DFT results

An O atom (bonded to 3 In and 1 Ga; to 2 In and 1 Ga without the defect; 3.67 Å from the defect) at an O vacancy (charge +2; the missing O was bonded to 2 In and 1 Ga; nearest metals In at 2.1 Å, In at 2.2 Å, Ga at 2.2 Å, In at 3.2 Å and In at 3.9 Å) in amorphous mixed oxide of indium, gallium and zinc in the atomic proportions 4:1:1 was studied in r2SCAN meta-GGA (remark: not checked against measurements; a learned potential made the glass; without the cell's charged background, about 0.2 eV higher per unit of positive charge; with the core hole its sign may differ), where its initial-state O 1s binding-energy shift (relative to its element's mean in the defect-free film) equals 0.26 eV and its initial-state O 1s binding-energy shift (relative to the same atom without the defect) equals 0.12 eV.
an isolated neutral Sc–Se atom pair (different orbitals for different spins, lowest state found) was studied in scalar-relativistic r2SCAN, where its expectation value of S² (2 Å apart) equals 0.75.
Within rev-vdW-DF2//r2SCAN+rVV10, the reaction Si3H8(g) → Si2H5* + SiH3* (dissociative adsorption) at neighbouring atoms of two dimers in one row (bare Si and bare Si) on otherwise H-passivated Si(001)-2×1 surface (2.36 nm² supercell) (remark: not checked against measurements) is found to have an adsorption energy before reaction (negative if bound) of -0.56 eV and a reaction energy (from the separated reactants to the product) of -2.84 eV.
gaseous Si(OMe)2(O2CH) (name: (formato)dimethoxosilicon) was studied in ωB97M-V//ωB97X-D3(BJ) (remark: not checked against measurements), where its adiabatic electron affinity (the anion is rearranged) equals 1.81 eV.
Within PBEsol ΔSCF on r2SCAN+rVV10 geometries, In₂O₃(111) (bixbyite, fluorinated, F coverage 10.1 nm⁻²) (remark: its lab check passed, but had no case like this; one of several forms of this termination) is found to have a core-level O 1s binding energy (interior line, about 5 Å deep, from the vacuum level, calibrated to one measured line) of 536.25 eV.
Within ωB97M-V/SMD//B3LYP-D4 with no outer waters, aqueous [TeCl3(OH)(H2O)] (distorted square pyramidal, singlet) is found to have a HOMO energy of -9.968 eV, a LUMO energy (may be a diffuse state) of -0.342 eV, a continuum solvation energy of -94.1 kJ/mol and a dipole moment of 8.05 D.
A divacancy (V2) (v_Ge–v_Ge) in diamond-cubic germanium (at the measured lattice, charge -1, spin 1/2, about Cs symmetry, nucleus: Ge with 4 Ge at 2.45 to 2.50 Å, 4.48 Å from the atom with the most spin, mean of 2 alike) was studied in DD-PBE0 on HSE06 geometries (remark: this charge is never the stable one; may be spin-contaminated), where its net spin on the atom (in its Voronoi cell) equals 0.012 electrons.
Within HSE06-D3//r2SCAN+rVV10, SiH₄ on unpassivated amorphous InGaZnO₄ (undissociated, 0.86 molecules/nm²) (remark: not checked against measurements; one small patch, and a learned potential made the glass; at best metastable, as a reacted form is lower in r2SCAN+rVV10) is found to have an adsorption energy (negative if bound) of -0.64 eV.
Within r2SCAN+rVV10, the band of the bend of SiH bonded to two Cl and Si (the lower in wavenumber of 2 such; one mode per cell) at the reacting site after the step SiH2Cl2(g) → SiHCl2* + H* (at the two atoms of one dimer (bare Si and bare Si)) on clean Si0.5Ge0.5(001)-2×1 (2.5 nm² surface cell) (remark: not checked against measurements; this method's intensities are noisy on Si and Ge, and weak ones by twofold or more; the product may have lower forms) is found to have an infrared intensity (per cell, field normal to the surface) of 77 km/mol.
CoCl adsorbed on Si-terminated CoSi2(111) precovered with 2.7 Co per nm² (1.12 nm² cell) was studied in rev-vdW-DF2 (remark: the program warned about an electronic state), where its shortest bond from adsorbate Co to surface Si equals 2.29 Å, its shortest bond from adsorbate Co to surface Co equals 2.55 Å, its shortest bond from adsorbate Cl to surface Co equals 2.33 Å and its Co-Cl bond length within the adsorbate equals 2.37 Å.
Within transition-state theory on rev-vdW-DF2//r2SCAN+rVV10 (no better than guessing on published processes), the initial uptake of MoO2Cl2 after the inhibitor (dimethylamino)trimethylsilane (100 Pa; a layer with a one-molecule gap in each cell wherever it stays) on bare Mo(110) versus amorphous Si2N2O with 1.7 NH2, 3.4 OH and 3.4 NH per nm² (at 10 Pa precursor) (remark: this method missed its lab check on sticking probabilities; first steps on ideal surfaces, not a film's selectivity; one patch of a glass that a learned potential made; the slab has a lower form; this approach missed its lab check on selectivity; uptake on Mo(110) may be too high) is found to have a log10 of the uptake rate on Mo(110) over that on Si2N2O (250 °C) of 1.5, a log10 of the uptake rate on Mo(110) over that on Si2N2O (400 °C) of 2.4 and a log10 of the uptake rate on Mo(110) over that on Si2N2O (550 °C) of 3.0.
Within LC-ωPBE-D3(BJ)/SMD//B3LYP-D4, the oxidation of the Si-Si bond in the silicon cluster model SiH₂(SiH₃)-SiH₃ by HOCl in aqueous solution (oxidation in a single elementary step, 1 molar etchant, 3 more waters included explicitly) (remark: this method missed its lab check) is found to have a Gibbs energy of the reactant complex relative to the separated reactants (25 °C) of 28.7 kJ/mol, a Gibbs energy of the transition state relative to the separated reactants (2 Si-O bonds form, Si-Si breaks, O-Cl breaks and 2 H transfers, 25 °C) of 131.5 kJ/mol and a Gibbs energy of the product complex relative to the separated reactants (25 °C) of -387.2 kJ/mol.